DFT results

Compound	Symmetry	Case	Functional	N(E) within ~0.2 eV of EF [states/eV per atom]	Mean magnitude of the group velocity on the Fermi surface [10⁵ m/s]	Energy relative to the I4/mmm phase [meV per atom]
tetragonal Ge2Si	#139	MoSi2-type starting geometry	AM05	0.423	12.12	-4.03